DFT results

| crystal | system | theory | remark | result |
|---|---|---|---|---|
| native cobalt oxide, modelled as wurtzite CoO(0001) with 5.7 bridging OH/nm² | reaction MoCl5 → MoCl4* + Cl* at a full inhibitor layer of aniline (bound by aniline + OH* → C6H6N* + H2O; 3.6 per nm²), less one molecule per cell,, 1.40 nm² supercell, gas pressure 10 Pa | transition-state theory on r²SCAN+rVV10 | not checked against measurements; a higher saddle may lie on the way; a product has no bond to the surface, and might desorb; from a constrained structure, not a true saddle; its electronic state is in doubt; with estimated vibrations | log10 of the net rate per site in s⁻¹, ignoring competing reactions (250 °C) 4.1; log10 of the net rate per site in s⁻¹, ignoring competing reactions (400 °C) 4.1 |
| clean W(110) | reaction WCl5 → WCl4* + Cl*, 1.13 nm² supercell, gas pressure 10 Pa | transition-state theory on r²SCAN+rVV10 | this method missed its lab check on sticking probabilities; a lower, reacted state exists; an upper limit; no saddle was found | log10 of the net rate per site in s⁻¹, ignoring competing reactions (150 °C) 4.1; log10 of the net rate per site in s⁻¹, ignoring competing reactions (250 °C) 4.1; log10 of the net rate per site in s⁻¹, ignoring competing reactions (350 °C) 4.0; log10 of the net rate per site in s⁻¹, ignoring competing reactions (450 °C) 4.0 |
| bare Ru(0001) | reaction Ru(EtCp)2 → C14H17Ru* + H* (by C-H scission; Ru(EtCp)2 = bis(ethylcyclopentadienyl)ruthenium) at a full inhibitor layer of 1-hexyne (bound by BuCCH → C6H9* + ½ H2; 6.3 per nm²), 1.57 nm² cell, gas at 10 Pa | transition-state theory on rev-vdW-DF2//r²SCAN+rVV10 | not checked against measurements; a surface atom is drawn up, over an unknown barrier; from a constrained structure, not a true saddle; the final products' energy is unknown; with estimated vibrations | log10 of the net rate per site in s⁻¹, ignoring competing reactions (150 °C) -59.7; log10 of the net rate per site in s⁻¹, ignoring competing reactions (250 °C) -48.6; log10 of the net rate per site in s⁻¹, ignoring competing reactions (350 °C) -41.0 |
| amorphous MoO3 with an OH density of 4.1 nm⁻², as a model of native Mo oxide | reaction O-H* + HfCp2Cl2 → O-Hf(C5H5)Cl2* + CpH (HfCp2Cl2 = dichlorobis(cyclopentadienyl)hafnium), 1.46 nm² supercell, gas pressure 10 Pa | transition-state theory on optB88-vdW//r²SCAN+rVV10 | r2SCAN+rVV10 missed its lab check on sticking probabilities; an upper limit; from a constrained structure, not a true saddle; includes a surface proton's move; one patch of a glass that a learned potential made; with estimated vibrations | log10 of the net rate per site in s⁻¹, ignoring competing reactions (150 °C) -0.3; log10 of the net rate per site in s⁻¹, ignoring competing reactions (250 °C) -0.6; log10 of the net rate per site in s⁻¹, ignoring competing reactions (350 °C) -0.7; log10 of the net rate per site in s⁻¹, ignoring competing reactions (450 °C) -0.8 |